First-principles data

LAK on r2SCAN geometries gives an H atom (of a hydroxyl; nearest O at 0.988 and 1.65 Å; its O has Ga at 1.92 Å (which has 5 O), Zn at 1.94 Å (5 O)) at an O vacancy holding two H (charge +2; as one H on metal and a hydroxyl; the missing O was bonded to 2 In and 1 Ga; nearest metals In at 2.1 Å, In at 2.4 Å, Ga at 2.4 Å, Ga at 3.2 Å and Zn at 3.5 Å) in amorphous 3:1:2 indium-gallium-zinc oxide (remark: such values missed their lab check, which had only other elements; a learned potential made the glass) a ²H quadrupolar coupling constant (C_Q) of 0.211 MHz and a ηQ of 0.02.